| Compound | Space group | Functional | γ (most stable face and termination, N-rich limit) [J m⁻²] | Work function of the most stable termination of the lowest-energy surface in the N-rich limit [eV] |
|---|---|---|---|---|
| Hf3N2 | No. 12 | DFT-r2SCAN | 1.68 | 2.51 |
| N2SnTi3 | No. 194 | DFT-r2SCAN | 1.36 | 3.35 |
| N8Sc5Ti3 | No. 166 | DFT-r2SCAN | 1.33 | 2.23 |
| N4ScZr4 | No. 87 | DFT-r2SCAN | 1.59 | 2.64 |
| HfN4Ti4 | No. 87 | DFT-r2SCAN | 1.59 | 2.80 |
| Hf5N2 | No. 15 | DFT-r2SCAN | 1.99 | 4.09 |
| GaHf6N4 | Cmcm | DFT-r2SCAN | 1.82 | 3.93 |
| NSiZr3 | No. 63 | DFT-r2SCAN | 1.72 | 3.76 |